r2SCAN+rVV10 predicts that single Ti atom on freestanding 1H-WSe2 monolayer with two adjacent Se vacancies in the top Se layer (where it lands from below) (remark: this method missed its lab check) has a signed height from the midplane of the layer, positive above of -2.24 Å.
r2SCAN+rVV10 predicts that one Sn atom on substrate-free monolayer 1H-MoS2 with an isolated O_S point defect in the top S sublayer (where it lands from below) (remark: this method missed its lab check) has a signed height from the midplane of the layer, positive above of -4.15 Å.
r2SCAN+rVV10 predicts that single Fe atom on freestanding InSe monolayer with one Se vacancy in the top Se layer (where it lands from above) (remark: this method missed its lab check) has a signed height from the midplane of the layer, positive above of 2.69 Å.
r2SCAN+rVV10 gives single W atom on freestanding monolayer h-BN with one N vacancy (where it lands from above) (remark: this method missed its lab check) a signed height from the midplane of the layer, positive above of 1.74 Å.
r2SCAN+rVV10 predicts that single W atom on freestanding 1H-WS2 monolayer with two adjacent S vacancies in the top S layer (at the transition state for passing through) has a signed height from the midplane of the layer, positive above of 0.39 Å, a net Bader charge of W of 0.87 e, a Hirshfeld moment on W of 0.06 μB, a spin moment of the whole cell (N↑ − N↓) of 0 μB, a minimum W–S distance of 2.38 Å and a shortest W–W interatomic distance of 2.43 Å.
r2SCAN+rVV10 gives a single Al atom on a free-standing 1H-MoS2 sheet one layer thick, with one S vacancy on its upper face, stretched 4% biaxially (at the transition state for passing through) a signed height from the midplane of the layer, positive above of -0.84 Å, a net Bader charge of Al of 2.27 e, a Hirshfeld moment on Al of 0.04 μB, a spin moment of the whole cell (N↑ − N↓) of 1 μB, a minimum Al–S distance of 2.12 Å and a minimum Al–Mo distance of 2.51 Å.
r2SCAN+rVV10 gives single Mg atom on suspended single-layer 1T-HfS2 with one V_S in the top face (at the transition state for passing through) a signed height from the midplane of the layer, positive above of 0.65 Å, a net Bader charge of Mg of 1.65 e, a minimum Mg–S distance of 2.32 Å, a minimum Mg–Hf distance of 2.94 Å and a deformation energy of the sheet of 4.04 eV.
r2SCAN+rVV10 predicts that single Mo atom on freestanding GaSe monolayer with one Se vacancy in the top Se layer (where it lands from above) (remark: this method missed its lab check) has a signed height from the midplane of the layer, positive above of 2.78 Å.
r2SCAN+rVV10 gives single Ta atom on freestanding GaSe monolayer with one Se vacancy in the top Se layer (where it lands from above) (remark: this method missed its lab check; the atom pulls one of the sheet's from its place) a signed height from the midplane of the layer, positive above of 2.69 Å.
r2SCAN+rVV10 predicts that a single Rh atom on a free-standing 1H-MoS2 sheet one layer thick, with one S vacancy on its upper face, stretched 2% biaxially (at the transition state for passing through) has a signed height from the midplane of the layer, positive above of -0.66 Å, a net Bader charge of Rh of -0.05 e, a Hirshfeld moment on Rh of 0.11 μB, a spin moment of the whole cell (N↑ − N↓) of 1 μB, a minimum Rh–S distance of 2.21 Å and a minimum Rh–Mo distance of 2.37 Å.
r2SCAN+rVV10 gives one Hf atom on free-standing monolayer 1T-PtSe2 with one Se vacancy in the upper face (where it lands from above) (remark: this method missed its lab check) a signed height from the midplane of the layer, positive above of 1.21 Å.
r2SCAN+rVV10 gives lone niobium atom on a free-standing one-layer 1H-MoS2 membrane with one missing S atom in the top face (where it lands from above) (remark: this method missed its lab check) a signed height from the midplane of the layer, positive above of 1.99 Å.
r2SCAN+rVV10 predicts that single Nb atom on freestanding monolayer h-BN with one N vacancy (where it lands from below) (remark: this method missed its lab check) has a signed height from the midplane of the layer, positive above of -1.85 Å.
r2SCAN+rVV10 predicts that single Mn atom on suspended single-layer 1T-HfS2 with one V_S in the top face (at the transition state for passing through) has a signed height from the midplane of the layer, positive above of 0.45 Å, a net Bader charge of Mn of 0.30 e, a minimum Mn–S distance of 2.57 Å, a minimum Mn–Hf distance of 2.61 Å and a deformation energy of the sheet of 0.33 eV.
r2SCAN+rVV10 gives h-BN monolayer, free-standing, with a 21.8° tilt grain boundary of 5- and 7-membered rings with like-atom N-N bonds, and one Li atom (at the transition state for passing through) a signed height from the midplane of the layer, positive above of 0.01 Å, a net Bader charge of Li of 0.85 e, a Hirshfeld moment on Li of 0.02 μB, a spin moment of the whole cell (N↑ − N↓) of 1 μB, a minimum Li–N distance of 1.70 Å and a minimum Li–B distance of 1.87 Å.
r2SCAN+rVV10 predicts that single Sb atom on suspended single-layer 1T-HfSe2 with one V_Se in the top face (where it lands from above) (remark: this method missed its lab check) has a signed height from the midplane of the layer, positive above of 1.97 Å.
r2SCAN+rVV10 predicts that one Sb atom on free-standing monolayer 1H-WS2 with a vacancy of one W and three of its S neighbours (cut from the upper face) (where it lands from below) (remark: this method missed its lab check) has a signed height from the midplane of the layer, positive above of -2.18 Å.
r2SCAN+rVV10 predicts that one Cu atom on free-standing monolayer 1H-WS2 with O in place of one S of the upper face (where it lands from above) (remark: this method missed its lab check) has a signed height from the midplane of the layer, positive above of 2.70 Å.
r2SCAN+rVV10 gives one Nb atom on free-standing monolayer 1T-HfSe2 with one Se vacancy in the upper face (at the transition state for passing through) a signed height from the midplane of the layer, positive above of -0.25 Å, a net Bader charge of Nb of 0.90 e, a minimum Nb–Se distance of 2.42 Å, a minimum Nb–Hf distance of 2.82 Å and a deformation energy of the sheet of 3.80 eV.
r2SCAN+rVV10 predicts that one Sn atom on substrate-free monolayer 1H-MoTe2 with an isolated O_Te point defect in the top Te sublayer (where it lands from below) (remark: this method missed its lab check) has a signed height from the midplane of the layer, positive above of -4.53 Å.
r2SCAN+rVV10 gives single Ta atom on suspended single-layer 1T-SnS2 with one V_S in the top face (where it lands from below) (remark: this method missed its lab check) a signed height from the midplane of the layer, positive above of -0.58 Å.
r2SCAN+rVV10 gives single Pt atom on free-standing monolayer 1H-WSe2 with a single W vacancy (where it lands from above) (remark: this method missed its lab check) a signed height from the midplane of the layer, positive above of 0.22 Å.
r2SCAN+rVV10 gives single Ga atom on suspended single-layer 1T-HfSe2 with one V_Se in the top face (where it lands from above) (remark: this method missed its lab check) a signed height from the midplane of the layer, positive above of 2.23 Å.
rev-vdW-DF2 predicts that lone iron atom on a free-standing one-layer 1H-TaS2 membrane with one missing S atom in the top face (at the transition state for passing through) has a signed height from the midplane of the layer, positive above of -0.31 Å, a net Bader charge of Fe of 0.28 e, a Hirshfeld moment on Fe of 1.46 μB, a spin moment of the whole cell (N↑ − N↓) of 2.31 μB, a minimum Fe–S distance of 2.22 Å and a minimum Fe–Ta distance of 2.36 Å.